- TlPaSiO5 [C2/c]: r2SCAN meta-GGA calculated SOC-corrected minimum direct gap 2.64 eV